DFT results

According to r²SCAN, a Zn atom (bonded to 3 O; 3.61 Å from the defect) at interstitial H (charge +1; as a hydroxyl; nearest metals Ga at 2.3 Å, Zn at 2.3 Å, Ga at 2.4 Å, Ga at 2.6 Å and Zn at 2.8 Å) in amorphous Ga-Zn mixed oxide with a molar Ga-to-Zn ratio of 1:1 (remark: such values missed their lab check; a learned potential made the glass) has a ⁶⁷Zn quadrupole coupling C_Q (eQV_zz/h) of 42.8 MHz and an asymmetry parameter of the nuclear quadrupole interaction of 0.61.

According to HSE06 on r2SCAN geometries, a Zn atom (neighbours O at 2.02, 2.10, 2.15 and 2.27 Å; H at 1.69 Å; nearest metal In at 3.01 Å; 1.69 Å from the defect) at an O vacancy holding two H (charge 0; as two H on metals; the missing O was bonded to 1 In and 3 Zn; nearest metals Zn at 1.8 Å, In at 2.1 Å, Zn at 2.1 Å, Zn at 2.6 Å and Zn at 3.5 Å) in amorphous multicomponent oxide with In, Ga and Zn cations in a mole ratio of 1:1:2 (remark: such values missed their lab check; a learned potential made the glass) has a ⁶⁷Zn quadrupole coupling C_Q (eQV_zz/h) of -13.2 MHz and an asymmetry parameter of the nuclear quadrupole interaction of 0.19.

According to r²SCAN, a Zn atom (bonded to 4 O at 1.89 to 2.09 Å) in amorphous InGaZnO4 of low density (4.75 g/cm³) (defect-free, quenched sample 7) (remark: such values missed their lab check; a learned potential made the glass) has a ⁶⁷Zn quadrupole coupling C_Q (eQV_zz/h) of 24.3 MHz and an asymmetry parameter of the nuclear quadrupole interaction of 0.70.

At the LAK on r2SCAN geometries level, a Zn atom (bonded to 4 O; 3.80 Å from the defect) at an O vacancy holding two H (charge +2; as one H on metal and a hydroxyl; the missing O was bonded to 1 In, 1 Ga and 2 Zn; nearest metals Ga at 1.9 Å, Zn at 2.0 Å, Zn at 2.2 Å, In at 3.1 Å and Ga at 3.5 Å) in amorphous multicomponent oxide with In, Ga and Zn cations in a mole ratio of 1:3:6 (remark: such values missed their lab check; a learned potential made the glass; the sign means little, as η is near 1) shows a ⁶⁷Zn quadrupole coupling C_Q (eQV_zz/h) of 13.7 MHz.

According to LAK on r2SCAN geometries, a Zn atom (bonded to 4 O; 3.23 Å from the defect) at interstitial H (charge -1; as H on metal; nearest metals Zn at 1.6 Å, In at 2.0 Å, Zn at 3.0 Å, Ga at 3.1 Å and Zn at 3.2 Å) in amorphous multicomponent oxide with In, Ga and Zn cations in a mole ratio of 5:1:6 (remark: such values missed their lab check; a learned potential made the glass; usually not the lowest form at this charge) has a ⁶⁷Zn quadrupole coupling C_Q (eQV_zz/h) of -22.8 MHz.

At the HSE06 on r2SCAN geometries level, a Zn atom (bonded to 4 O; 2.47 Å from the defect) at an O vacancy (charge +2; the missing O was bonded to 1 In and 3 Zn; nearest metals Zn at 2.3 Å, Zn at 2.3 Å, Zn at 2.5 Å, In at 2.5 Å and Zn at 3.0 Å) in amorphous In-Zn oxide (In:Zn = 1:1) (remark: such values missed their lab check; a learned potential made the glass) shows a ⁶⁷Zn quadrupole coupling C_Q (eQV_zz/h) of 45.4 MHz.

According to LAK on r2SCAN geometries, a Zn atom (bonded to 4 O; 2.25 Å from the defect) at interstitial H (charge +1; as a hydroxyl; nearest metals Zn at 2.3 Å, Zn at 2.3 Å, In at 2.6 Å, Ga at 2.8 Å and In at 3.0 Å) in amorphous multicomponent oxide with In, Ga and Zn cations in a mole ratio of 2:1:1 (remark: such values missed their lab check; a learned potential made the glass) has a ⁶⁷Zn quadrupole coupling C_Q (eQV_zz/h) of -8.7 MHz.

At the r2SCAN with semicore states level, a Zn atom (bonded to 4 O at 1.93 to 1.99 Å) in amorphous multicomponent oxide with In, Ga and Zn cations in a mole ratio of 4:2:3 (pristine structure from quench run 6) (remark: such values missed their lab check; a learned potential made the glass; the sign means little, as η is near 1) shows a ⁶⁷Zn quadrupole coupling C_Q (eQV_zz/h) of -6.4 MHz.

At the r2SCAN with semicore states level, a Zn atom (bonded to 4 O at 1.98 to 2.01 Å) in amorphous In-Zn oxide (In:Zn = 1:3) (defect-free, quenched sample 4) (remark: such values missed their lab check; a learned potential made the glass) shows a ⁶⁷Zn quadrupole coupling C_Q (eQV_zz/h) of 27.4 MHz.

At the HSE06 on r2SCAN geometries level, a Zn atom (bonded to 4 O; 3.80 Å from the defect) at interstitial H (charge +1; as a hydroxyl; nearest metals In at 2.4 Å, Zn at 2.5 Å, In at 2.6 Å, Zn at 2.9 Å and In at 3.2 Å) in amorphous In-Zn mixed oxide with a molar In-to-Zn ratio of 5:1 (remark: such values missed their lab check; a learned potential made the glass) shows a ⁶⁷Zn quadrupole coupling C_Q (eQV_zz/h) of 21.1 MHz.

At the r²SCAN level, a Zn atom (bonded to 4 O; 3.47 Å from the defect) at an O vacancy (charge 0; the missing O was bonded to 4 Zn; nearest metals Zn at 1.4 Å, Zn at 1.9 Å, Zn at 1.9 Å, Ga at 3.3 Å and Zn at 3.5 Å) in amorphous Ga-Zn mixed oxide with a molar Ga-to-Zn ratio of 1:5 (remark: such values missed their lab check; a learned potential made the glass) shows a ⁶⁷Zn quadrupole coupling C_Q (eQV_zz/h) of 15.3 MHz and an asymmetry parameter of the nuclear quadrupole interaction of 0.84.

According to HSE06 on r2SCAN geometries, a Zn atom (bonded to 4 O; 3.70 Å from the defect) at interstitial H (charge -1; as a hydroxyl; nearest metals Ga at 2.3 Å, In at 2.4 Å, Zn at 2.7 Å, In at 2.7 Å and Zn at 2.8 Å) in amorphous multicomponent oxide with In, Ga and Zn cations in a mole ratio of 2:1:2 (remark: such values missed their lab check; a learned potential made the glass; it may ionize in a larger cell; metals trap two of the electrons, and in HSE06 such forms are almost never as stable as charge +1) has a ⁶⁷Zn quadrupole coupling C_Q (eQV_zz/h) of 29.4 MHz.

At the r²SCAN level, a Zn atom (bonded to 4 O; 3.47 Å from the defect) at interstitial H (charge -1; as a hydroxyl; nearest metals Ga at 2.4 Å, Ga at 2.4 Å, Zn at 2.9 Å, Ga at 2.9 Å and Ga at 3.3 Å) in amorphous Ga-Zn mixed oxide with a molar Ga-to-Zn ratio of 5:1 (remark: such values missed their lab check; a learned potential made the glass; metals trap two of the electrons, and in HSE06 such forms are almost never as stable as charge +1) shows a ⁶⁷Zn quadrupole coupling C_Q (eQV_zz/h) of 23.3 MHz and an asymmetry parameter of the nuclear quadrupole interaction of 0.50.

According to LAK on r2SCAN geometries, a Zn atom (bonded to 4 O; 3.80 Å from the defect) at an O vacancy (charge 0; the missing O was bonded to 1 Ga and 2 Zn; nearest metals Ga at 1.5 Å, Zn at 1.7 Å, Zn at 1.7 Å, Zn at 3.4 Å and Zn at 3.4 Å) in amorphous In-Ga-Zn oxide (In:Ga:Zn = 1:1:4) (remark: such values missed their lab check; a learned potential made the glass) has a ⁶⁷Zn quadrupole coupling C_Q (eQV_zz/h) of 21.2 MHz.

According to r²SCAN, a Zn atom (bonded to 4 O at 1.96 to 2.03 Å) in amorphous In-Zn mixed oxide with a molar In-to-Zn ratio of 1:2 (pristine structure from quench run 2) (remark: such values missed their lab check; a learned potential made the glass) has a ⁶⁷Zn quadrupole coupling C_Q (eQV_zz/h) of -10.4 MHz and an asymmetry parameter of the nuclear quadrupole interaction of 0.09.

According to HSE06 on r2SCAN geometries, a Zn atom (bonded to 3 O; to 4 O without the defect; 1.93 Å from the defect) at an O vacancy (charge 0; the missing O was bonded to 1 In, 1 Ga and 2 Zn; nearest metals Ga at 1.7 Å, Zn at 1.8 Å, Zn at 1.9 Å, In at 2.6 Å and Ga at 3.3 Å) in amorphous multicomponent oxide with In, Ga and Zn cations in a mole ratio of 3:1:2 (remark: such values missed their lab check; a learned potential made the glass) has a ⁶⁷Zn quadrupole coupling C_Q (eQV_zz/h) of -18.9 MHz.

At the r²SCAN level, a Zn atom (bonded to 4 O; 3.28 Å from the defect) at an O vacancy holding two H (charge 0; as two H on metals; the missing O was bonded to 1 In and 3 Zn; nearest metals Zn at 2.0 Å, Zn at 2.1 Å, In at 2.4 Å, Zn at 2.6 Å and Zn at 2.6 Å) in amorphous In-Zn mixed oxide with a molar In-to-Zn ratio of 1:5 (remark: such values missed their lab check; a learned potential made the glass) shows a ⁶⁷Zn quadrupole coupling C_Q (eQV_zz/h) of -15.5 MHz and an asymmetry parameter of the nuclear quadrupole interaction of 0.76.

According to LAK on r2SCAN geometries, a Zn atom (bonded to 4 O; 2.70 Å from the defect) at interstitial H (charge -1; as a hydroxyl; nearest metals Ga at 2.4 Å, Ga at 2.5 Å, Zn at 2.6 Å, Zn at 2.7 Å and In at 2.8 Å) in amorphous multicomponent oxide with In, Ga and Zn cations in a mole ratio of 1:3:2 (remark: such values missed their lab check; a learned potential made the glass; metals trap two of the electrons, and in HSE06 such forms are almost never as stable as charge +1) has a ⁶⁷Zn quadrupole coupling C_Q (eQV_zz/h) of -29.8 MHz.

According to HSE06 on r2SCAN geometries, a Zn atom (bonded to 4 O and 1 H; to 5 O without the defect; 1.87 Å from the defect) at an O vacancy holding one H (charge -1; as H on metal; the missing O was bonded to 3 In and 1 Zn; nearest metals In at 1.7 Å, In at 2.0 Å, In at 2.3 Å, In at 3.5 Å and In at 3.9 Å) in amorphous multicomponent oxide with In, Ga and Zn cations in a mole ratio of 10:1:1 (remark: such values missed their lab check; a learned potential made the glass; it may ionize in a larger cell; metals trap two of the electrons, and in HSE06 such forms are almost never as stable as charge +1) has a ⁶⁷Zn quadrupole coupling C_Q (eQV_zz/h) of 12.5 MHz.